First-principles data

Compound & Method & Defect relaxation energy for the first captured electron [eV] & Photoionization energy of the first trapped electron [eV] & Correlation energy (U) [eV] & E$_B$ [eV] \\
\hline
V$_{O3}$ (threefold site) adjacent to Sn in HfO$_2$ with Δμ(O) = −3 eV & VASP (PBEsol, Makov-Payne) & 1.35 & 3.15 & -0.512 & 0.393 \\
three-coordinate oxygen vacancy neighboring silicon and lanthanum in ZrO$_2$ at a relative chemical potential Δμ(O) of −3 eV & VASP (PBEsol, Makov-Payne) & 0.936 & 1.37 & -0.409 & 1.97 \\